DFT results

Q: What does DFT-r2SCAN give for Si-doped Pbcn Hf0.75Zr0.25O2 (3.12 cat.% Si) (zero external stress, random alloy modelled by one Hf23Zr8SiO64 SQS) (remark: not checked against measurements)?
A: The min(apc, bpc, cpc) is 4.907 Å, the intermediate edge length of the pseudocubic cell is 5.196 Å and the long-axis lattice parameter of the pseudocubic cell is 5.703 Å.

Task: estimate the r2SCAN+rVV10 result for non-polar orthorhombic (Pbcn) HfO2 with C on 3.12% of the anion sites and compensating vacancies on 3.12% of the O sites (stress-free, Hf32C2O60 cell) (remark: not checked against measurements).
Answer: min(apc, bpc, cpc) 4.968 Å, intermediate edge length of the pseudocubic cell 5.209 Å and long-axis lattice parameter of the pseudocubic cell 5.661 Å

Task: estimate the DFT (LDA) result for polar Pca2₁ HfO2 containing Sc on 6.25% of cation sites together with compensating O-site vacancies on 1.56% of O sites (coherent with the (001) plane of the polar phase at -2% biaxial strain, in its own most stable orientation, one SQS supercell (Hf30Sc2O63)) (remark: not checked against measurements).
Answer: min(apc, bpc, cpc) 4.877 Å, intermediate edge length of the pseudocubic cell 5.071 Å and long-axis lattice parameter of the pseudocubic cell 5.197 Å

Q: What does DFT-r2SCAN give for polar Pca2₁ Hf0.5Zr0.5O2 containing Y on 12.5% of cation sites together with compensating O-site vacancies on 3.12% of O sites (coherent with the (001) plane of the polar phase at 0% biaxial strain, in its own most stable orientation, one SQS supercell (Hf14Zr14Y4O62)) (remark: not checked against measurements)?
A: The min(apc, bpc, cpc) is 5.090 Å, the intermediate edge length of the pseudocubic cell is 5.141 Å and the long-axis lattice parameter of the pseudocubic cell is 5.273 Å.

Task: estimate the DFT-r2SCAN result for antipolar orthorhombic Pbca HfO2 with cation fractions of 6.25% yttrium and 6.25% niobium (coherent with the (001) plane of the polar phase at -2% biaxial strain, in its own most stable orientation, one SQS supercell (Hf28Y2Nb2O64)) (remark: not checked against measurements).
Answer: min(apc, bpc, cpc) 4.942 Å, intermediate edge length of the pseudocubic cell 5.152 Å and long-axis lattice parameter of the pseudocubic cell 5.242 Å

Task: estimate the DFT-PBEsol result for tetragonal (P42/nmc) HfO2 with La on 6.25% of the cation sites and compensating vacancies on 1.56% of the O sites (clamped to the polar phase's (001) plane at 0% biaxial strain, in its own lowest orientation, one quasi-random Hf30La2O63 cell) (remark: not checked against measurements; the tetragonal cell is distorted, and is tetragonal only on average).
Answer: min(apc, bpc, cpc) 5.044 Å, intermediate edge length of the pseudocubic cell 5.127 Å and long-axis lattice parameter of the pseudocubic cell 5.259 Å

Q: What does r2SCAN+rVV10 give for polar Pca2₁ Hf0.5Zr0.5O2 containing Sr on 3.12% of cation sites together with compensating O-site vacancies on 1.56% of O sites (coherent with the (111) plane of the polar phase at 0% biaxial strain, in its own most stable orientation, one SQS supercell (Zr16Hf15SrO63)) (remark: not checked against measurements)?
A: The min(apc, bpc, cpc) is 5.048 Å, the intermediate edge length of the pseudocubic cell is 5.086 Å and the long-axis lattice parameter of the pseudocubic cell is 5.260 Å.

Task: estimate the DFT (LDA) result for antipolar orthorhombic Pbca Hf0.5Zr0.5O2 with cation fractions of 12.5% yttrium and 6.25% tungsten (zero external stress, random alloy modelled by one Hf13Zr13Y4W2O64 SQS) (remark: not checked against measurements).
Answer: min(apc, bpc, cpc) 4.996 Å, intermediate edge length of the pseudocubic cell 5.043 Å and long-axis lattice parameter of the pseudocubic cell 5.209 Å

Q: What does DFT (LDA) give for the P21/c monoclinic phase of Hf0.5Zr0.5O2 with N dopants at 3.12% of anion sites and charge-neutralizing O vacancies at 1.56% of sites (coherent with the (001) plane of the polar phase at -2% biaxial strain, in its own most stable orientation, one SQS supercell (Hf16Zr16O61N2)) (remark: not checked against measurements)?
A: The min(apc, bpc, cpc) is 4.899 Å, the intermediate edge length of the pseudocubic cell is 5.090 Å and the long-axis lattice parameter of the pseudocubic cell is 5.323 Å.

Q: What does DFT-r2SCAN give for antipolar o-ZrO2 (Pbca) with 12.5% Tb cation substitution compensated by 3.12% vacancies on the O sublattice (zero external stress, random alloy modelled by one Zr28Tb4O62 SQS) (remark: not checked against measurements)?
A: The min(apc, bpc, cpc) is 5.101 Å, the intermediate edge length of the pseudocubic cell is 5.163 Å and the long-axis lattice parameter of the pseudocubic cell is 5.291 Å.

Q: What does DFT-PBEsol give for co-substituted antipolar Pbca-ZrO2 with La at a cation fraction of 6.25% and Cl at an anion fraction of 3.12% (zero external stress, random alloy modelled by one Zr30La2O62Cl2 SQS) (remark: not checked against measurements)?
A: The min(apc, bpc, cpc) is 5.084 Å, the intermediate edge length of the pseudocubic cell is 5.137 Å and the long-axis lattice parameter of the pseudocubic cell is 5.311 Å.

Task: estimate the DFT-r2SCAN result for antipolar orthorhombic (Pbca) ZrO2 with Sc on 12.5% of the cation sites and compensating vacancies on 3.12% of the O sites (clamped to the polar phase's (111) plane at 0% biaxial strain, in its own lowest orientation, one quasi-random Zr28Sc4O62 cell) (remark: not checked against measurements).
Answer: min(apc, bpc, cpc) 5.051 Å, intermediate edge length of the pseudocubic cell 5.121 Å and long-axis lattice parameter of the pseudocubic cell 5.243 Å

Q: What does DFT-HSE06 give for tetragonal (P42/nmc) HfO2 with La on 3.12% of the cation sites and H on 1.56% of the anion sites (stress-free, one quasi-random Hf31LaO63H cell) (remark: not checked against measurements; the tetragonal cell is distorted, and is tetragonal only on average)?
A: The min(apc, bpc, cpc) is 5.081 Å, the intermediate edge length of the pseudocubic cell is 5.090 Å and the long-axis lattice parameter of the pseudocubic cell is 5.213 Å.

Task: estimate the DFT-PBEsol result for the antipolar o-phase of Hf0.5Zr0.5O2 with space group P 2_1/b 2_1/c 2_1/a (Pbca) (coherent with the (101) plane of the polar phase at -2% biaxial strain, in its own most stable orientation, one SQS supercell (Hf16Zr16O64)) (remark: not checked against measurements).
Answer: min(apc, bpc, cpc) 4.934 Å, intermediate edge length of the pseudocubic cell 5.044 Å and long-axis lattice parameter of the pseudocubic cell 5.227 Å

Q: What does DFT-PBEsol give for HfO2 in the orthorhombic Pbcn structure with 3.12% Ca and 6.25% Nb substitution on the cation sublattice (zero external stress, random alloy modelled by one Hf29Nb2CaO64 SQS) (remark: not checked against measurements)?
A: The min(apc, bpc, cpc) is 4.904 Å, the intermediate edge length of the pseudocubic cell is 5.200 Å and the long-axis lattice parameter of the pseudocubic cell is 5.724 Å.

Q: What does DFT-PBEsol give for non-polar orthorhombic (Pbcn) HfO2 with Y on 12.5% of the cation sites and Mo on 6.25% of the cation sites (stress-free, one quasi-random Hf26Y4Mo2O64 cell) (remark: not checked against measurements)?
A: The min(apc, bpc, cpc) is 4.948 Å, the intermediate edge length of the pseudocubic cell is 5.210 Å and the long-axis lattice parameter of the pseudocubic cell is 5.729 Å.

Q: What does DFT-PBEsol give for La:HfO2, monoclinic P21/c, with 12.5% of the cations replaced by La filling adjacent cation planes one by one perpendicular to the polar-phase a axis, and compensating vacancies on 3.12% of the O sites (no applied stress or strain, modeled with a Hf28La4O62 cell) (remark: not checked against measurements)?
A: The min(apc, bpc, cpc) is 5.173 Å, the intermediate edge length of the pseudocubic cell is 5.191 Å and the long-axis lattice parameter of the pseudocubic cell is 5.338 Å.

Q: What does DFT-HSE06 give for cation–anion co-doped tetragonal ZrO2 (P42/nmc) with Sc on 3.12% of cation sites and H on 1.56% of anion sites (zero external stress, random alloy modelled by one Zr31ScO63H SQS) (remark: not checked against measurements)?
A: The min(apc, bpc, cpc) is 5.072 Å, the intermediate edge length of the pseudocubic cell is 5.072 Å and the long-axis lattice parameter of the pseudocubic cell is 5.194 Å.

Q: What does DFT-HSE06 give for Hf0.5Zr0.5O2, tetragonal, S.G. P42/nmc, cation sites 6.25% Mg and 12.5% Ta (zero external stress, random alloy modelled by one Hf13Zr13Ta4Mg2O64 SQS) (remark: not checked against measurements; the tetragonal cell is distorted, and is tetragonal only on average)?
A: The min(apc, bpc, cpc) is 5.043 Å, the intermediate edge length of the pseudocubic cell is 5.062 Å and the long-axis lattice parameter of the pseudocubic cell is 5.200 Å.

Q: What does DFT (LDA) give for antipolar orthorhombic Pbca ZrO2 with cation fractions of 6.25% calcium and 12.5% tantalum (zero external stress, random alloy modelled by one Zr26Ta4Ca2O64 SQS) (remark: not checked against measurements)?
A: The min(apc, bpc, cpc) is 4.980 Å, the intermediate edge length of the pseudocubic cell is 5.030 Å and the long-axis lattice parameter of the pseudocubic cell is 5.206 Å.

Task: estimate the DFT (LDA) result for HfO2 in the orthorhombic Pbcn structure with 3.12% Ca and 6.25% Ta substitution on the cation sublattice (zero external stress, random alloy modelled by one Hf29Ta2CaO64 SQS) (remark: not checked against measurements).
Answer: min(apc, bpc, cpc) 4.879 Å, intermediate edge length of the pseudocubic cell 5.150 Å and long-axis lattice parameter of the pseudocubic cell 5.651 Å

Task: estimate the r2SCAN+rVV10 result for antipolar orthorhombic Pbca Hf0.5Zr0.5O2 with cation fractions of 12.5% scandium and 6.25% molybdenum (zero external stress, random alloy modelled by one Hf13Zr13Sc4Mo2O64 SQS) (remark: not checked against measurements).
Answer: min(apc, bpc, cpc) 4.997 Å, intermediate edge length of the pseudocubic cell 5.052 Å and long-axis lattice parameter of the pseudocubic cell 5.225 Å

Task: estimate the DFT (LDA) result for N-doped antipolar Pbca HfO2 (3.12% of anion sites) with charge-compensating vacancies on 1.56% of the O sites (pseudomorphic to the polar phase's (001) plane biaxially strained by -2%, adopting its own minimum-energy orientation, Hf32O61N2 cell) (remark: not checked against measurements).
Answer: min(apc, bpc, cpc) 4.880 Å, intermediate edge length of the pseudocubic cell 5.075 Å and long-axis lattice parameter of the pseudocubic cell 5.187 Å

Task: estimate the DFT-PBEsol result for antipolar orthorhombic (Pbca) HfO2 with N on 1.56% of the anion sites and H on 1.56% of the anion sites (no applied stress or strain, modeled with a Hf32O62NH cell) (remark: not checked against measurements).
Answer: min(apc, bpc, cpc) 4.991 Å, intermediate edge length of the pseudocubic cell 5.053 Å and long-axis lattice parameter of the pseudocubic cell 5.215 Å

Q: What does DFT-r2SCAN give for Hf0.5Zr0.5O2, tetragonal, S.G. P42/nmc, cation sites 6.25% Si and 6.25% Ce (zero external stress, random alloy modelled by one Hf14Zr14Si2Ce2O64 SQS) (remark: not checked against measurements; the tetragonal cell is distorted, and is tetragonal only on average)?
A: The min(apc, bpc, cpc) is 5.069 Å, the intermediate edge length of the pseudocubic cell is 5.096 Å and the long-axis lattice parameter of the pseudocubic cell is 5.281 Å.

Q: What does DFT-PBEsol give for antipolar o-HfO2 (Pbca) with 6.25% Gd cation substitution compensated by 1.56% vacancies on the O sublattice (coherent with the (111) plane of the polar phase at 0% biaxial strain, in its own most stable orientation, one SQS supercell (Hf30Gd2O63)) (remark: not checked against measurements)?
A: The min(apc, bpc, cpc) is 5.042 Å, the intermediate edge length of the pseudocubic cell is 5.073 Å and the long-axis lattice parameter of the pseudocubic cell is 5.227 Å.

Task: estimate the DFT (LDA) result for antipolar orthorhombic Pbca ZrO2 with cation fractions of 6.25% germanium and 6.25% tin (zero external stress, random alloy modelled by one Zr28Ge2Sn2O64 SQS) (remark: not checked against measurements).
Answer: min(apc, bpc, cpc) 4.978 Å, intermediate edge length of the pseudocubic cell 5.016 Å and long-axis lattice parameter of the pseudocubic cell 5.180 Å

Q: What does DFT-r2SCAN give for strontium and tantalum co-doped Hf0.5Zr0.5O2, monoclinic P21/c polymorph, 6.25% and 12.5% of cation sites respectively (zero external stress, random alloy modelled by one Hf13Zr13Ta4Sr2O64 SQS) (remark: not checked against measurements)?
A: The min(apc, bpc, cpc) is 5.153 Å, the intermediate edge length of the pseudocubic cell is 5.215 Å and the long-axis lattice parameter of the pseudocubic cell is 5.319 Å.

Q: What does DFT-PBEsol give for HfO2 in the orthorhombic Pbcn structure with 6.25% Al and 6.25% Nb substitution on the cation sublattice (coherent with the (001) plane of the polar phase at -2% biaxial strain, in its own most stable orientation, one SQS supercell (Hf28Al2Nb2O64)) (remark: not checked against measurements)?
A: The min(apc, bpc, cpc) is 4.881 Å, the intermediate edge length of the pseudocubic cell is 5.126 Å and the long-axis lattice parameter of the pseudocubic cell is 5.677 Å.

Q: What does DFT-r2SCAN give for Ge-doped Pbcn Hf0.75Zr0.25O2 (6.25 cat.% Ge) (zero external stress, random alloy modelled by one Hf23Zr7Ge2O64 SQS) (remark: not checked against measurements)?
A: The min(apc, bpc, cpc) is 4.900 Å, the intermediate edge length of the pseudocubic cell is 5.187 Å and the long-axis lattice parameter of the pseudocubic cell is 5.690 Å.

Task: estimate the r2SCAN+rVV10 result for Sn-doped Pbcn Hf0.5Zr0.5O2 (6.25 cat.% Sn) (coherent with the (001) plane of the polar phase at -2% biaxial strain, in its own most stable orientation, one SQS supercell (Hf15Zr15Sn2O64)) (remark: not checked against measurements).
Answer: min(apc, bpc, cpc) 4.936 Å, intermediate edge length of the pseudocubic cell 5.150 Å and long-axis lattice parameter of the pseudocubic cell 5.708 Å

Task: estimate the DFT-PBEsol result for co-substituted antipolar Pbca-HfO2 with Al at a cation fraction of 6.25% and H at an anion fraction of 3.12% (zero external stress, random alloy modelled by one Hf30Al2O62H2 SQS) (remark: not checked against measurements).
Answer: min(apc, bpc, cpc) 4.973 Å, intermediate edge length of the pseudocubic cell 5.011 Å and long-axis lattice parameter of the pseudocubic cell 5.186 Å